Calculated properties

crystal	system	theory	remark	⁶⁷Zn quadrupolar coupling constant C_Q [MHz]
a-InGaZnO4	Zn atom (bonded to 4 O; 3.91 Å from the defect) at interstitial H (charge -1; as a hydroxyl; nearest metals Ga at 2.4 Å, Ga at 2.5 Å, Zn at 2.8 Å, Ga at 2.9 Å and Ga at 3.1 Å)	LAK on r2SCAN geometries	such values missed their lab check; a learned potential made the glass; metals trap two of the electrons, and in HSE06 such forms are almost never as stable as charge +1	23.5